Calculations on a surface Ir atom (bonded to H and 9 Ir, and to Al of the adsorbate; 1.2 Å below the adsorbate-free surface's top heavy atom; one of 2 alike) beside reacted AlH3(NMe3) (split into C3H11AlN (on Ir and O) and H (on Ir)) on Ir(111) with a quarter monolayer of O adsorbed at fcc hollows in a (2×2) pattern (surface coverage 0.98 nm⁻²) with RPBE ΔSCF on r²SCAN+rVV10 geometries (remark: its lab check passed, but had no case like this; other products may be lower) yield a BE(Ir 4f7/2) relative to the Fermi edge with single-line experimental calibration of 60.76 eV and an Ir 4f7/2 CLS relative to the substrate component of -0.05 eV.

Calculations on the Ba-Ti pair (Ba<sub>Hf</sub>–Ti<sub>Hf</sub>) in monoclinic HfO<sub>2</sub> (space group P2<sub>1</sub>/c, #14) (charge -3, spin 1/2, about C1 symmetry, nucleus: Hf with 7 O at 2.01 to 2.26 Å, 3.84 Å from the atom with the most spin) with r²SCAN on HSE06 geometries (remark: hardly checked against measurements for such a metal; the isotropic part lacks core polarization) yield an isotropic hyperfine coupling constant of ¹⁷⁷Hf of 10.2 MHz and a ¹⁷⁷Hf anisotropic hyperfine parameter b (A∥ = a + 2b) of 0.38 MHz.

With r2SCAN, we obtain for an O atom (bonded to 1 In and 2 Zn; 3.85 Å from the defect) at an O vacancy holding one H (charge +1; as H on metal; the missing O was bonded to 1 In and 2 Zn; nearest metals Zn at 1.7 Å, Zn at 1.9 Å, In at 2.2 Å, Zn at 3.3 Å and Zn at 3.5 Å) in amorphous indium zinc oxide with an atomic In:Zn ratio of 1:1 (remark: not checked against measurements; a learned potential made the glass; without the cell's charged background, about 0.2 eV higher per unit of positive charge; with the core hole its sign may differ) an O 1s XPS binding energy shift (initial-state approximation) referenced to the mean of all O sites in the defect-free film of -0.14 eV and an O 1s BE shift (initial state only, same atom, defective minus pristine) of 0.00 eV.

Calculations on P substituting for Ni at the metastable form of the coincidence interface of Si-terminated NiSi2(111) with N-terminated TiN(111) (substitutional solute on the Ni sublattice at 1.6 Å from the interfacial plane, 0.88 nm² per solute, 7:12 supercell matching, rotation 10.9°, in-plane strain in TiN of -2.8% and -2.8%) with r2SCAN (remark: not checked against measurements; an idealized interface, with no sites tried inside the TiN; the clean interface may be only metastable) yield a solute segregation energy, referenced to a substitutional site in bulk NiSi<sub>2</sub> (negative values favour segregation) of -2.85 eV.

Calculations on Rh-on-Rh(211) thermal ALD (Rh(hfac)(CO)<sub>2</sub> → O<sub>3</sub> → H<sub>2</sub>) (doses: 10 Pa for 2 s then 100 Pa for 10 s then 100 Pa for 10 s, with 5 s purges, hfac: hexafluoroacetylacetonate) with a mean-field microkinetic model on rev-vdW-DF2 (worse than guessing on published processes) (remark: this model missed its lab check; every site acts as a step edge in the model; the precursor already loosens a ligand as it lands; the model has no sink for the precursor's carbon, so any that stays limits growth; no sign that the precursor is stable; saturation is unsure, as dense layers rebuild the surface; the precursor may go on decomposing, so the real window may end far lower; the film may be impure) yield an upper temperature limit of the ALD window (scanned from 50 to 400 °C) of 400 °C.

Calculations on diffusion of the pair of substitutional Ag and a vacancy on Ni sites along the Σ3 (111)[1-10] symmetric tilt grain boundary in CsCl-type NiAl with PBEsol (remark: not checked against measurements) yield a defect segregation energy, E<sub>seg</sub>, from the NiAl bulk to the boundary (negative for attraction) of -0.87 eV.

Calculations on an unsupported (110) film with a thickness of 0.83 nm, made of OsSi (space group Pm-3m, #221) (4 atomic layers thick, [001] transport direction, T = 300 K) with PBEsol + non-self-consistent spin-orbit coupling on rescaled r²SCAN geometries (remark: not checked against measurements) yield a width-normalized ballistic conductance of 8.63 G₀/nm, a ballistic conductance normalised to cross-sectional area of 0.805 ×10¹⁵ S/m², an area-normalized ballistic conductance relative to bulk of 2.27 and a fraction of bulk conductivity at the same constant scattering time of 1.48.

Calculations on a Zn atom (bonded to 4 O at 1.91 to 2.06 Å) in amorphous Ga-Zn oxide (Ga:Zn = 1:2) (defect-free, quenched sample 6) with r2SCAN (remark: such values missed their lab check; a learned potential made the glass) yield a ⁶⁷Zn quadrupole coupling constant (C_Q) of 22.1 MHz and a η<sub>Q</sub> of 0.48.

Calculations on an O atom (bonded to 1 In and 2 Ga at 1.86 to 2.18 Å) in amorphous In-Ga-Zn-O (In:Ga:Zn = 5:1:3) (pristine structure from quench run 6) with r2SCAN (remark: such values missed their lab check; a learned potential made the glass; the sign means little, as η is near 1) yield a ¹⁷O quadrupolar coupling constant C_Q of -4.77 MHz and a η<sub>Q</sub> of 0.90.

With PBEsol on rescaled r²SCAN geometries, we obtain for an unsupported (001) film with a thickness of 1.05 nm, made of Ni<sub>2</sub>Si (space group Pnma, #62) (18-atomic-layer slab, both surfaces Ni-terminated, unrelaxed spacing of 0.64 Å to the subsurface Si layer, T = 300 K, transport along [010]) (remark: not checked against measurements) a ballistic conductance per unit width for a Fermi level shift of -0.2 eV of 6.34 G₀/nm, a ballistic conductance per unit width for a Fermi level shift of -0.1 eV of 7.90 G₀/nm, a ballistic conductance per unit width for a Fermi level shift of +0.1 eV of 8.25 G₀/nm and a ballistic conductance per unit width for a Fermi level shift of +0.2 eV of 9.97 G₀/nm.

Calculations on the etch step (*Si)2(*SiF)Si• + SF4(g) → (*Si)2(*SiF)SiF + SF3(g) (the dangling bond taking F from SF4) on Si(100)-(2×1):F with one F per dimer atom (1.18 nm² surface cell) with r²SCAN+rVV10 (remark: this method missed its lab check on barriers; a structure isn't fully relaxed; semilocal DFT tends to lower or remove radicals' barriers) yield a maximum energy increase from any state to any later state along the reaction path, counting desorption of 0.44 eV.

With r2SCAN, we obtain for substitutional Ti on the Mo site (Ti<sub>Mo</sub>) in 2H-MoS<sub>2</sub> (space group P6<sub>3</sub>/mmc, #194) (polytype 2H, measured unit-cell dimensions, charge q = 0) a S Bader charge averaged over 6 atoms located 2.4 Å from the center of the defect of -0.71 e, a Mo Bader charge averaged over 6 atoms located 3.2 Å from the center of the defect of 1.25 e and a S Bader charge averaged over 3 atoms located 4.0 Å from the center of the defect of -0.63 e.

Calculations on CO<sub>2</sub> adsorbed on the Si-terminated HfSi(210) surface (b < c < a) with detailed balance with unit sticking on rev-vdW-DF2 (remark: this method missed its lab check on binding energies) yield a log10 of the rate constant for desorption in s⁻¹ at 200 °C of 2.0, a log10 of the rate constant for desorption in s⁻¹ at 300 °C of 4.5 and a log10 of the rate constant for desorption in s⁻¹ at 400 °C of 6.2.

Calculations on the etch step (*O)3Si(CH3) + OH(g) → (*O)3Si(CH2•) + H2O(g) (OH• taking H) on OH-terminated SiO<sub>2</sub>(101) (α-cristobalite, single silanols, 4.9 OH nm⁻²) (1.63 nm² surface cell) with HSE06-D3(BJ)//r²SCAN+rVV10 (remark: this method missed its lab check on barriers; a barrierless path may exist; semilocal DFT tends to lower or remove radicals' barriers) yield an E<sub>a</sub> (from the adsorbed state) of 0.05 eV, a ΔE<sub>TS</sub> vs. isolated reactants of -0.44 eV, a ΔE‡_rev (adsorbed products → TS) of 0.84 eV and a maximum energy increase from any state to any later state along the reaction path, counting desorption of 0.62 eV.

With PBEsol ΔSCF on r²SCAN+rVV10 geometries, we obtain for a C atom (bonded to 2 H, N and C) of intact adsorbed EtNH2 on amorphous Al2O3 with 7.2 OH per nm² (coverage 0.90 per nm²) (remark: not checked against measurements; one small patch, and a learned potential made the glass; the surface is metastable, as it has a lower form) a core-level C 1s binding-energy shift (relative to C bonded to 2 H, N and C in gaseous EtNH2) of 0.10 eV.

Calculations on substitutional Mn on the Al site (Mn<sub>Al</sub>) in wurtzite AlN (net spin moment: 2 μB for charge +2, 3 μB for charge +1) with DD-r²SCAN (remark: such values missed their lab check) yield an E<sub>em</sub>^vert (e⁻ capture, initial q = +2) of 4.77 eV, a vertical optical ionization energy, electron to the conduction band, initial charge state +1 of 6.43 eV, a vertical emission energy for radiative hole capture at charge state +1 of 0.22 eV and a vertical absorption energy for exciting a valence band electron to the defect at charge +2 of 1.88 eV.

With HSE06, we obtain for substitutional Pd on the Si site (Pd<sub>Si</sub>) in zinc-blende Si<sub>0.5</sub>Ge<sub>0.5</sub> (space group F-43m, #216) (an ordered alloy, charge -1, spin 1/2, about C1 symmetry, nucleus: Pd with 4 Ge at 2.39 to 2.42 Å, part of the defect and with the most spin) (remark: not the lowest state that a search found; the ground state is unsure; sensitive to the k-mesh) a Voronoi spin population of the atom of 0.235 electrons, an integrated p spin density inside the atomic PAW sphere of 0.028 electrons and a d-projected spin magnetization within the atom's PAW sphere of 0.111 electrons.

With r²SCAN+rVV10 on rev-vdW-DF2 geometries, we obtain for an ordered monolayer of the amine C4H11N (R-NH2 → RNH2*, R = butyl) on clean platinum (111) surface (areal density 4.28 nm⁻², 2-molecule supercell) (remark: not checked against measurements) a SAM formation energy per molecule vs the unfunctionalized surface and gas-phase precursor (negative if exothermic) of -1.42 eV and a work function Φ of the uncoated substrate of 5.84 eV.

Calculations on the reaction Ru(C2H5)Cp(CO)2* → Ru(CH3CH)Cp(CO)2* + H* on Ru(10-15) precovered with 11.8 H per nm² (surface cell area 1.69 nm²) with harmonic transition-state theory on rev-vdW-DF2 (remark: this method missed its lab check on clean surfaces' barriers; may be too fast, as any rise to the separated fragments isn't counted) yield a log10 of the forward rate coefficient in s⁻¹ at 200 °C of 13.0, a log10 of the forward rate coefficient in s⁻¹ at 300 °C of 13.1, a log10 of the forward rate coefficient in s⁻¹ at 400 °C of 13.1 and a common logarithm of the reaction probability per surface collision from the gas phase at 300 °C, layer blocking not included of 0.0.

With r2SCAN, we obtain for an In atom (bonded to 5 O; 2.35 Å from the defect) at an O vacancy (charge +2; the missing O was bonded to 3 In; nearest metals In at 2.3 Å, In at 2.5 Å, In at 2.8 Å, In at 3.2 Å and In at 3.2 Å) in amorphous indium zinc oxide with an atomic In:Zn ratio of 5:1 (remark: such values missed their lab check, which had only other elements; a learned potential made the glass) a ¹¹⁵In NQCC (C_Q) of -232 MHz and a η<sub>Q</sub> of 0.59.

With HSE06 on r²SCAN+rVV10 geometries, we obtain for zinc-blende AlN doped with 18.8% Be on the cation sublattice and compensated by 6.25% vacancies on the N sublattice (unstressed, disorder represented by a single Al<sub>39</sub>Be<sub>9</sub>N<sub>45</sub> quasirandom cell) (remark: not checked against measurements) an E − E<sub>wz</sub> of 110.2 meV per formula unit.

With r2SCAN, we obtain for the Sn-on-Mo substitutional defect at a C11b MoSi<sub>2</sub> (112)/[1-10] symmetric tilt boundary (boundary loaded with 1.22 solute atoms per nm²) (remark: not checked against measurements) a minimum E<sub>seg</sub> with respect to an equivalent bulk MoSi<sub>2</sub> site (negative if bound) of -2.23 eV.

With r²SCAN ΔSCF on r²SCAN+rVV10 geometries, we obtain for an F atom (in F5W; bonded to W; accepting an H bond from O; one of 4 alike) of the adsorbed product of the step O-H* + WF6 → O-WF5* + HF on Ge(100)-(2×1) with one OH and one H coadsorbed on each dimer in a non-alternating arrangement along the row (surface coverage 0.78 nm⁻²) (remark: its lab check passed, but had no case like this; the product may have lower forms; less sure, as electrons probably drifted into a level that the hole pulls down) a F 1s BE (vs. E<sub>vac</sub> of the adsorbate-free surface, one-point calibration to experiment) of 690.25 eV.

With HSEsol, we obtain for the Na-H pair (Na<sub>Cu</sub>–H<sub>i</sub>) in Cu<sub>2</sub>O (space group Pn-3m, #224) (lowest-energy structure taken separately for each charge) (remark: not checked against measurements) a relaxation volume in charge state 0 of 9.2 Å^3.

Calculations on the F-La pair (F<sub>O</sub>–La<sub>Zr</sub>) in ZrSiO<sub>4</sub> (space group I4<sub>1</sub>/amd, #141) (charge -1, spin 1/2, about Cs symmetry, nucleus: La with 7 O at 2.31 to 2.48 Å and 1 F at 2.54 Å, part of the defect, 3.78 Å from the atom with the most spin) with DD-PBE0 on HSE06 geometries (remark: this charge is never the stable one) yield a Voronoi spin population of the atom of 0.000 electrons.

With rev-vdW-DF2, we obtain for SiH4 adsorbed on Mo(321) precovered with 7.2 Cl per nm² (1.11 nm² cell) (remark: this method missed its lab check on clean surfaces; an adsorbed state may be short-lived; it may split as it lands) an adsorption energy (negative values indicate binding) of -0.90 eV.

Calculations on the reaction Si-N + H2 → Si-H + H-N of one molecule with one Si-N bond in Si<sub>46</sub>N<sub>32</sub>C<sub>26</sub>H<sub>28</sub> model of a-SiCN:H at 21 at% H (cleavage of one typical 1.74 Å bond between the attacked Si (bonded to 2 N, 2 C) and N (bonded to 3 Si, at 90° and 129° to the cleaved bond)) with transition-state theory on r²SCAN+rVV10 (remark: not checked against measurements; the glass is a bond-switching model; other bonds change too; this glass's gap and easiest reactions may be those of defects; may be several orders of magnitude too high; the highest of 2 saddles; the attacked bond doesn't fully break; no tunnelling or back reaction) yield a log10 of the rate constant in s⁻¹ from the pre-reaction complex at 25 °C of -1.8 and a base-10 logarithm of the per-bond reaction rate in s⁻¹ under equilibrium with the gas phase (p = 1 bar, T = 25 °C) of -36.5.

With harmonic transition-state theory on optB88-vdW//rev-vdW-DF2, we obtain for the Langmuir–Hinshelwood step SiH<sub>4</sub>* + F* → SiH<sub>3</sub>* + HF* on F-precovered (17.7 F per nm²), Si-terminated Mo<sub>3</sub>Si(110) (surface cell area 1.35 nm²) (remark: the same calculation in rev-vdW-DF2 missed its lab check on clean surfaces' barriers; the surface itself rearranges; it may split as it lands; the layer rearranges into a higher form than its reference, and a lower one may exist; only an estimate, as no saddle converged) a log₁₀(k<sub>1</sub>/s⁻¹), forward step, per site with θ = 1 for each adsorbed reactant, T = 200 °C of -16.8, a log₁₀(k<sub>1</sub>/s⁻¹), forward step, per site with θ = 1 for each adsorbed reactant, T = 300 °C of -11.8 and a log₁₀(k<sub>1</sub>/s⁻¹), forward step, per site with θ = 1 for each adsorbed reactant, T = 400 °C of -8.2.

Calculations on the aqueous oxidation of the Si-H bond of SiH2(CH3)-H (a cluster model of hydrogen-rich SiC or SiCO) by H2O2 (etchant conc. 1 M, single-step oxidation, 3 added explicit H₂O) with PBE0-D3(BJ)/SMD//B3LYP-D4 (remark: this method missed its lab check; the change with temperature is unreliable) yield a log10 of the reaction rate per bond in 1/s from the Eyring equation at 80 °C with 1 M etchant of -8.1.

Calculations on a germanium dangling bond with two Si back-bonds and one Ge back-bond near the SiO<sub>2</sub>/Si<sub>0.5</sub>Ge<sub>0.5</sub>(001) interface, Si<sub>0.5</sub>Ge<sub>0.5</sub> relaxed (0.5 Å into the Si0.5Ge0.5 from interface 2, total charge +1, reaction: Ge-H + H on an anion → bare Ge + H2) with HSE06 + transition-state theory with a kT/h prefactor (remark: one path at one site in one model; this method missed its lab check) yield a decadic logarithm of the forward rate constant in 1/s, corrected for zero-point energy, at 125 °C of 6.6, a decadic logarithm of the forward rate constant in 1/s, corrected for zero-point energy, at 400 °C of 9.4, a base-10 logarithm of the reverse rate constant (s⁻¹) including zero-point energy at 125 °C of 9.0 and a base-10 logarithm of the reverse rate constant (s⁻¹) including zero-point energy at 400 °C of 10.8.

Calculations on In diffusion via vacancies in Ta<sub>2</sub>C (space group P-3m1, #164) (replacing tantalum, with a tantalum-site vacancy as its partner) with RPBE on r²SCAN geometries (remark: the same calculation in r2SCAN missed its lab check) yield a Q at fixed vacancy concentration of 2.88 eV.

With TASK on r²SCAN+rVV10 geometries, we obtain for hexagonal 2H-MoTe<sub>2</sub> (P63/mmc) with Mo sites 2% occupied by Nb (2.6×10²⁰ dopants/cm³) (bulk layered material, ordered neutral dopants, lattice constants fixed at pristine r2SCAN+rVV10 values, SOC neglected) (remark: not checked against measurements) a dopant scattering strength for holes 0.10 eV from the band edge at scattering vector 1.08 Å⁻¹, as rms matrix element times cell volume of 27 eV Å³.